r²SCAN run on CaAg₂Au₄Ge (space group R3̄m) finished: zz component of the Ge electric-field-gradient tensor in its principal axis system = -6.62 ×10²¹ V/m², Ge-site field-gradient asymmetry parameter = 0.00, magnitude of C_Q(Ge) = 31.4 MHz, frequency of the uppermost Ge NQR line = 5.23 MHz
r²SCAN run on CsRbAt₂O₆ (space group Pm) finished: magnitude of C_Q(Rb) = 2.69 MHz, frequency of the uppermost Rb NQR line = 1.55 MHz